First-principles data

HfO₂(001) (monoclinic, fluorinated, bridging F: 7.6 nm⁻²), Hf atom (bonded to 3 N and 5 C, and to O and F of the surface) of intact adsorbed HfCp(NMe2)3, surface coverage 0.95 nm⁻²
functional: PBEsol ΔSCF on r2SCAN+rVV10 geometries
remark: its lab check passed, but had no case like this; one of several forms of this termination; the surface is metastable, as it has a lower form; less sure for a transition metal in a compound
Hf 4f7/2 binding energy shift relative to the substrate peak: -0.43 eV